First-principles data

TiAg (P4/nmm), on the lattice of TiCd
functional: r2SCAN
calculated band gap: 0.00 eV